LaICl3 (space group P21/m) was studied in r2SCAN, where its electronic permittivity by r2SCAN equals 3.74.